Calculated properties

We ran ωB97M-V/SMD//B3LYP-D4 on aqueous-phase SiH(NH₂)₂-NHSiH₃ (starting species, no attack yet on the dash-marked bond) and found that its WBI of the Si–N bond to the leaving group is 0.76, its IAO charge on the central Si atom is 1.52 e, its intrinsic atomic orbital (IAO) charge of the departing nitrogen is -1.20 e, its HOMO level is -9.382 eV and its lowest unoccupied molecular orbital (LUMO) energy (state may be diffuse) is 0.957 eV. When the complex of substitutional Si_Al with off-centre F_Al in Al in Fm3̄m, #225 (supercell of 108 sites, pair distance 2.59 Å, ideal sites 2.82 Å apart, no shared host neighbours, F with 2 neighbouring Al) is calculated with RPBE on rescaled r2SCAN geometries (remark: the same calculation in r2SCAN missed its lab check on indium's pairs in Cu and Ag; takes r2SCAN's k-mesh correction, which is too large for this functional; may include binding to the vacancy beside F), the binding energy (positive for attraction) is -0.046 eV. We ran RPBE//rev-vdW-DF2 on the dissociation of adsorbed CHNH₂ into adsorbed CHNH and H on Pt(111) and found that its activation barrier relative to the adsorbed reactant is 1.02 eV. When the reaction Ir(cod)* → Ir(cyclo[CCH2CH2CHCHCH2CH2CH])* + H* on Ir(211) (cod: 1,5-cyclooctadiene) is calculated with RPBE//rev-vdW-DF2 (remark: this method puts whole depositions too far uphill), the reaction energy relative to isolated adsorbed species, without coadsorbate interactions is -0.56 eV.